{"compound": "hydroxylated α-Al₂O₃(1-102) surface with 4.1 terminal and 4.1 bridging OH groups per nm²", "system": "surface O atom (bonded to 4 Al; 2.3 Å below the surface's top heavy atom; one of 10 alike)", "method": "r2SCAN+rVV10", "shortest O–Al bond length [Å]": 1.88, "max. O-Al bond distance [Å]": 2.01}